According to HSE06 ΔSCF on r²SCAN+rVV10 geometries, a surface Ga atom (bonded to 5 O and F; 2.9 Å below the adsorbate-free surface's top heavy atom) beside reacted SiMe3Cl (split into C3H9Si (on F) and Cl (on Ga)) on fluorinated β-Ga$_{2}$O$_{3}$(010) (terminal F 2.9 nm⁻², bridging F 8.7 nm⁻²) (adsorbed at an areal density of 0.73/nm²) (remark: its lab check passed, but had no case like this; the surface is metastable, as it has a lower form; its calibration, in a metal, may not carry over; other products may be lower) has a Ga 2p3/2 BE (vs. E$_{vac}$ of the adsorbate-free surface, one-point calibration to experiment) of 1124.80 eV.